First-principles data

With RPBE, we obtain for Ag2CuMo2 [I4mm] a formation energy of 0.42 eV/atom.

Calculations on C3Ge2Si5 [Imm2] with PBE yield a formation energy of 0.54 eV/atom.

With MACE-MPA-0+D3(BJ) (machine-learned potential), we obtain for Sn3S2Se4 [C2/m] a formation energy of -0.46 eV/atom.

Calculations on Ag2Co2O3 [P21/c] with PBE+U yield a formation energy of -0.76 eV/atom.

Calculations on C5Si3 [P-43m] with PBE yield a formation energy of 0.14 eV/atom.

Calculations on SbGa2AlP4 [P-4m2] with BLYP yield a formation energy of -0.26 eV/atom.

With PBE, we obtain for Y12Co5Bi [Immm] a formation energy of -0.28 eV/atom.

Calculations on Al3O6Sc [R3] with SevenNet-l3i5 (machine-learned potential) yield a formation energy of -3.10 eV/atom.

With PBE, we obtain for CaO4S [Pmn21] a formation energy of -2.19 eV/atom. When CaO4S (Cmcm) is measured, the formation enthalpy is -1434.5 kJ/mol (298 K, anhydrous).

With optB88-vdW, we obtain for ZrNb2N3 [I4/mmm] (remark: doubtful: it includes the strain energy of another functional's geometry) a formation energy of -1.45 eV/atom.

With PW91, we obtain for TiW [R-3m] (remark: doubtful: it includes the strain energy of another functional's geometry) a formation energy of 0.25 eV/atom.

Calculations on K6MnO4 [P63mc] with r²SCAN (remark: doubtful: it includes the strain energy of another functional's geometry) yield a formation energy of -1.37 eV/atom.

Calculations on 1:2 ordered perovskite Ba3O9Ta2Zn with TPSS (remark: doubtful: it includes the strain energy of another functional's geometry) yield a formation energy of -2.89 eV/atom.

Calculations on MoS3TeW [P3m1] with PBE+D3(BJ) yield a formation energy of -0.75 eV/atom.

With r²SCAN, we obtain for C8PbSi7 [Pm] a formation energy of -0.03 eV/atom.

With PET-MAD-S 1.6 (machine-learned potential), we obtain for LiCuF2 [P4/mmm] a formation energy of -2.01 eV/atom.

Calculations on AlC4Hf6Si [P-6m2] with PBE yield a formation energy of -0.88 eV/atom.

With PBE, we obtain for GeO6Zr2 [Immm] a formation energy of -2.64 eV/atom.

Calculations on ordered Zr0.25Hf0.75O2 [P2/m] with r²SCAN yield a formation energy of -3.74 eV/atom.

With PBE, we obtain for O5SnW [Pm] a formation energy of -1.78 eV/atom.

Calculations on Al2LaLuO6 [Imm2] with rSCAN (remark: doubtful: it includes the strain energy of another functional's geometry) yield a formation energy of -3.68 eV/atom.

Calculations on Mn2Ni5Pt [Cmmm] with PBEsol yield a formation energy of -0.14 eV/atom.

Calculations on IrMn6Ni [P4/mmm] with LDA yield a formation energy of -0.06 eV/atom.

With PBE, we obtain for Ba2S6ScTa [R-3] a formation energy of -1.67 eV/atom.